Calculated properties

| compound | functional | remark | relative energy of substitutional Ni, referenced to the most stable Ni state there [eV] | energy difference between the substitutional Ni–vacancy pair on Ru sites and the most stable state of Ni there [eV] |
|---|---|---|---|---|
| Ni diffusion in bulk hcp Ru | r2SCAN | this method missed its lab check | 0.00 | 2.73 |